Simulation summary

vdW-DF-C09 predicts that ordered Mo0.5W0.5Pt2 [C2/m, monoclinic] (+0.8% (100) biaxial strain) has a density of states within about 0.2 eV of the Fermi level of 0.588 states/eV per atom. r2SCAN+D3(BJ) gives SnS2 [R-3m, rhombohedral] (-2.4% strain applied along the [1-100] axis) an energy relative to the unstrained cell of 5.418 meV/atom and a uniaxial stress, positive in tension of -3.090 GPa. DFT-LDA predicts that MnCoFe2 [P4/mmm, tetragonal] has an orbital moment of the most magnetic element of 0.057 μB. DFT (PBEsol) predicts that NbCoSi [P-62m, hexagonal] has a volume of 13 Å³/atom. BLYP+D3 predicts that Cs2MgGeS4 [I-42m, tetragonal] has an elastic Debye temperature of 167.4 K. PET-OMat-S (machine-learned potential) predicts that Zr3AlC [Pm-3m, cubic] has a longitudinal speed of sound in a polycrystal of 6.434 km/s, a transverse speed of sound in a polycrystal of 3.668 km/s and an elastic Debye temperature of 458.9 K. SG4 gives In4GeSb2Te [I-42m, tetragonal] an elastic constant C44 of 25.09 GPa, a Poisson's ratio (Hill average) of 0.305, a longitudinal speed of sound in a polycrystal of 3.478 km/s, a transverse speed of sound in a polycrystal of 1.843 km/s and an elastic Debye temperature of 190.6 K. rev-vdW-DF2 gives MoPt2S6 [C2/m, monoclinic] a volume of 19 Å³/atom.